{"formula": "half-Heusler NiZrSb", "xc": "r²SCAN", "Fermi-level density of states g(EF) in the presence of SOC [per eV per atom]": 0.56}
{"formula": "Ta4AgS8", "sg": "No. 6", "xc": "r2SCAN+rVV10", "Fermi-level density of states g(EF) in the presence of SOC [per eV per atom]": 0.36}
{"formula": "Pd4TiHf2Sb4", "sg": "No. 6", "xc": "r²SCAN", "Fermi-level density of states g(EF) in the presence of SOC [per eV per atom]": 0.17}
{"formula": "TiPt2Ga2", "sg": "Pmmn", "xc": "r²SCAN", "Fermi-level density of states g(EF) in the presence of SOC [per eV per atom]": 0.50}